DFT results

When an excess hydrogen atom in a-W36Si14N50 (in one cell, at the highest saddle of the easiest endless path, with nearby atoms Si 1.63, W 1.76, N 2.09 Å away, without zero-point energy) is calculated with r2SCAN (remark: not checked against measurements; for H in metallic glasses such barriers are mostly above the measured ones; a learned potential made the glass), the activation energy of permeability (per atom, from H2 gas) is 1.26 eV and the activation energy for diffusion Qd is 1.64 eV.
We ran HSE06 on r²SCAN geometries on an In atom (bonded to 6 O; 3.72 Å from the defect) at an O vacancy with one H 2.1 Å away (charge -1; as H on metal; the missing O was bonded to 2 In and 1 Ga; the metals nearest to the vacant site are Ga at 1.5 Å, In at 1.7 Å, In at 2.3 Å, Ga at 3.8 Å and In at 3.9 Å) in non-crystalline In–Ga–Zn oxide with [In]:[Ga]:[Zn] = 2:1:1 (remark: such values missed their lab check, which had only other elements; a learned potential made the glass; metals trap two of the electrons, and in HSE06 such forms are almost never as stable as charge +1) and found that its ¹¹⁵In quadrupolar coupling constant C_Q is 247 MHz.
We ran RPBE//rev-vdW-DF2 on adsorbed AlH(CH3)2 on NiAl(110) (mixed Al/Ni termination, PF3 precoverage 3.2 nm⁻²) (slab cell with a surface area of 0.94 nm²) (remark: the same calculation in rev-vdW-DF2 missed its lab check on clean surfaces) and found that its adsorption energy E_ads (negative = bound) is -0.46 eV and its adsorption energy relative to that on the clean surface (positive = destabilized) is 0.60 eV.
We ran HSE06 on r²SCAN+rVV10 geometries on cation-deficient rocksalt ZnO with 4.17% Zr and 4.17% compensating vacancies on the cation sublattice (relaxed lattice parameters and positions (zero stress), one Zn44Zr2O48 SQS, no configurational averaging) (remark: the same calculation in r2SCAN+rVV10 missed its lab check) and found that its total energy relative to the wurtzite structure is 177.0 meV per formula unit.
When Pb on Ga's site in β-Ga2O3 (space group C2/m) (on the Ga site with 6 O neighbours at a mean 2.00 Å, net spin 0 μB at charge +1 and 1 μB at charge 0) is calculated with DD-r²SCAN + one-dimensional multiphonon theory with HSE06 coupling (remark: one charge is never the lowest (negative U); from an extrapolated curve; near or past the s-wave limit, so it only shows fast capture; such values missed their lab check badly, and real capture can be far faster), the electron trapping cross-section at 300 K, direct multiphonon mechanism, trap charge +1 before capture is 2.7e-12 cm².
We ran r2SCAN on an O atom (bonded to 3 In and 1 Zn; 3.60 Å from the defect) at an O vacancy (charge +2; the missing O was bonded to 4 In; nearest metals In at 2.1 Å, In at 2.4 Å, In at 2.6 Å, In at 3.1 Å and In at 3.1 Å) in amorphous In-Zn oxide (In:Zn = 5:1) (remark: such values missed their lab check; a learned potential made the glass) and found that its nuclear quadrupole coupling constant C_Q of ¹⁷O is 2.18 MHz and its EFG asymmetry parameter η is 0.67.
We ran PBEsol ΔSCF on r²SCAN+rVV10 geometries on a Cl atom (in Cl4Si2; bonded to Si; one of 4 alike) of the adsorbed product of the step O-H* + O-Si(SiCl3)Cl2* → (O)2Si(SiCl3)Cl* + HCl (earlier: Si2Cl6 binds at O-H and loses Cl as HCl; SiCl3 = trichlorosilyl) on OH/H-terminated Si(100)-(2×1) (one of each per dimer, all OH on the same side of the dimer row) (surface coverage 0.85 nm⁻²) (remark: its lab check passed, but had no case like this; the surface is metastable, as it has a lower form; the product may have lower forms) and found that its BE(Cl 2p3/2) relative to E_vac of the surface prior to adsorption (single-line experimental calibration) is 204.76 eV.
When an O atom (bonded to 3 In at 2.01 to 2.10 Å) in amorphous In-Zn oxide (In:Zn = 1:1) (defect-free, quenched sample 7) is calculated with r²SCAN with semicore states (remark: such values missed their lab check; a learned potential made the glass), the nuclear quadrupole coupling constant C_Q of ¹⁷O is 5.78 MHz.